First-principles data

Fe2CoNi (P-6m2); PET-OMat-S (machine-learned potential); VRH shear modulus G: 105.0 GPa; Young's modulus (Voigt–Reuss–Hill average): 270.8 GPa; elastic stiffness c11: 382.2 GPa; elastic stiffness c12: 182.0 GPa; elastic stiffness c13: 85.54 GPa; elastic stiffness c33: 466.9 GPa
wurtzite zinc monosulfide; PBE0@PBE; computed Eg: 4.21 eV [expt.: band gap 3.91 eV (2H, 2 K, gap at Gamma)]
Ga5P2As3 (I-4m2); PET-MAD-S 1.6 (machine-learned potential); volume: 21.8 Å^3/atom
molybdenum mononitride (P6_3/mmc); revPBE; DOS within ~0.2 eV of EF: 0.376 states/eV per atom
AuAgI2 (R3m); PET-OMat-S (machine-learned potential); elastic stiffness c44: 4.94 GPa; Poisson's ratio (Voigt–Reuss–Hill average): 0.405; speed of sound (longitudinal, polycrystalline): 2.441 km/s; polycrystalline transverse sound velocity: 0.975 km/s; θD^el: 100.1 K
Sn2Ge2Se3Te (Pm), uniaxial [010] strain of +1.6%, laterally clamped; GLLB-SC; computed Eg: 0.86 eV
SnSi2Ge3 (P3m1); DFT-PBE (remark: doubtful); DOS within ~0.2 eV of EF: 0.047 states/eV per atom
HfTaC2 (P4/mmm), at 5 GPa; PET-OMAD-S (machine-learned potential) (remark: without LO-TO splitting); highest-frequency Γ mode without LO–TO splitting: 652 1/cm
In3AlN4 (Pm); r²SCAN+SOC; polycrystalline transverse sound velocity: 3.309 km/s; θD^el: 455.3 K
SiC (R-3m), +1.6% uniaxial strain along [11-20]; HSE06@PBE; computed Eg: 1.24 eV [expt.: unstrained SiC (phase not stated): band gap 2.86 eV (indirect)]
Pt3SSe5 (P3m1); DFT-r2SCAN (remark: doubtful: it includes the strain energy of another functional's geometry); E_form: -0.42 eV per atom
tetragonal molybdenum digermanide, +1% (001) biaxial strain; PW91 (remark: without LO-TO splitting); highest-frequency Γ mode without LO–TO splitting: 255 1/cm
TaNbS2Te2 (P-6m2); revTPSS (remark: doubtful: it includes the strain energy of another functional's geometry); E_form: -0.73 eV per atom
HfW2TiO8 (Cmmm), +1% [001] uniaxial strain; DFT-PBE; DOS within ~0.4 eV of EF: 0.423 states/eV per atom; energy difference ΔE with respect to the unstrained lattice: 1.199 meV per atom; tension-positive uniaxial stress: 3.294 GPa
In2AlN3 (I-4m2), at the lattice parameters of Ga2AlN3; DFT-PBEsol (remark: without LO-TO splitting); highest-frequency Γ mode without LO–TO splitting: 885 1/cm
Li2NbAsO6 (R3); SevenNet-0 (machine-learned potential); minimum optical phonon frequency ω_min at the Γ point (imaginary modes negative): 109.1 1/cm